With r2SCAN+rVV10, we obtain for LiRhO2(0001) (R-3m) on beryllium selenide (110) (F-43m) a work of separation of 0.415 J/m², a shortest distance across of 2.57 Å and an interface dipole of -0.762 eV.

With r2SCAN+rVV10, we obtain for TmIn3(110) (Pm-3m) on scandium arsenide (100) (Fm-3m) a work of separation of 1.29 J/m², a shortest distance across of 2.76 Å and a contact potential of -0.709 eV.

Calculations on Pnma Sb2S3(100) on Pnma SrTa2O6(001) with r2SCAN+rVV10 yield a work of separation of 0.644 J/m², a shortest distance across of 2.33 Å and an interface dipole of 0.0623 eV.

Calculations on barium bromide (100) (Pnma) on alumina(01-12) (R-3c), coincidence cell 3 with r2SCAN+rVV10 yield a work of separation of 0.626 J/m², a shortest distance across of 2.56 Å and an interface dipole of 0.231 eV.

Calculations on strontium pyrotantalate (010) (Cmcm) on copper gallium diselenide (101) (I-42d), coincidence cell 2 with r2SCAN+rVV10 yield a work of separation of 0.405 J/m², a shortest distance across of 1.98 Å and an interface dipole of -0.763 eV.

With r2SCAN+rVV10, we obtain for silver(100) (Fm-3m) on LaCuO2(01-12) (R-3m) (remark: this method failed a lab check: work of separation) a work of separation of 0.910 J/m².

Calculations on rhodium(111) (Fm-3m) on titanium disilicide (111) (Fddd) with r2SCAN+rVV10 yield a work of separation of 4.49 J/m², a shortest distance across of 2.20 Å and a contact potential of 0.606 eV.

Calculations on C2/c SrGa4O7(001) on F-43m CdTe(110) with r2SCAN+rVV10 yield a work of separation of 0.769 J/m², a shortest distance across of 2.17 Å and an interface dipole of 0.837 eV.

With r2SCAN+rVV10, we obtain for Pm-3m TbHg(110) on Cc Cu2GeS3(010) (remark: this method failed a lab check: work of separation) a work of separation of 2.25 J/m².

Calculations on lead titanate (100) (P4mm) on zinc sulfide (110) (F-43m) with r2SCAN+rVV10 yield a work of separation of 0.683 J/m², a shortest distance across of 2.04 Å and an interface dipole of -0.736 eV.

With r2SCAN+rVV10, we obtain for P63/mcm Y5Si3(10-10) on Fm-3m Cu(100), fit 4 a work of separation of 3.01 J/m², a shortest distance across of 2.29 Å and a contact potential of -0.230 eV.

Calculations on Fm-3m KCl(100) on P212121 Ag2SiO3(001), fit 2 with r2SCAN+rVV10 yield a work of separation of 0.520 J/m², a shortest distance across of 2.42 Å and an interface dipole of -0.642 eV.